Calculated properties

* ordered Hf₀.₅Zr₀.₅O₂ (space group Pc, no. 7), at 10 GPa: GGA-PBEsol volume 11 Å³/atom